First-principles data

rev-vdW-DF2 on r2SCAN+rVV10 geometries gives the reaction Si-H + HBr → Si-Br + H2 of one molecule with one Si-H bond in hydrogenated amorphous silicon carbonitride (SiCN:H) with 39% H (modelled as Si36N22C28H54) (at one 1.47 Å bond picked as typical, with the attacked Si bonded to 1 H and 3 N, and the leaving H to 1 Si) (remark: not checked against measurements; the glass is a bond-switching model) an energy of the molecule beside the bond before it reacts (relative to the free gas and the empty glass) of -0.54 eV.